First-principles data

HSE06 hybrid DFT run on orthorhombic Ag7Cu in Cmmm, orthorhombic finished: average DOS within approximately ±0.2 eV of the Fermi level = 0.229 states/eV per atom
PET-MAD-S 1.6 (machine-learned potential) run on tetragonal CaYSe2F in P4/nmm, tetragonal finished: volume = 22.8 Å3/atom
r²SCAN+rVV10 run on monoclinic NiBi2F8 in C2/m, monoclinic (remark: not the ground state) finished: cell parameter a = 13.55 Å, length of lattice vector b = 3.586 Å, c = 5.786 Å, density = 7.524 g/cm^3, average nearest-neighbor distance ⟨dNN⟩ = 2.158 Å, lattice parameter β (conventional cell) = 99.37 degrees
DFT-LDA run on (11-20) hexagonal ZrAuCu surface in P-6m2, hexagonal, 13.4 Å thick film (remark: doubtful: it includes the strain energy of another functional's geometry) finished: surface energy σ = 2.16 J/m²